DFT results

[PBE+D3(BJ)] BiTeCl (P63mc), O substituting for Cl, 1 in 8: a-axis lattice constant = 4.221 Å, c-axis length = 12.28 Å, avg. dopant–NN distance (3 neighbors) = 2.318 Å, change in cell volume per atom = -2.402 %
[PBE+D3(BJ)] TaW3Se8 (#187): a-axis lattice constant = 3.317 Å, c-axis length = 25.46 Å
[PBE] rutile titania, Ag atom occupying a Ti lattice site (Ag_Ti), sublattice concentration 1/16: a-axis lattice constant = 4.666 Å, c-axis length = 2.971 Å, avg. dopant–NN distance (6 neighbors) = 2.079 Å, change in cell volume per atom = 1.236 %
[PBE+D3(BJ)] In2Ga2Se3Te (#156), Hg atom occupying an In lattice site (Hg_In) (site 1 of 2), sublattice concentration 1/8: a-axis lattice constant = 3.989 Å, c-axis length = 16.34 Å, avg. dopant–NN distance (4 neighbors) = 2.658 Å, change in cell volume per atom = -0.932 %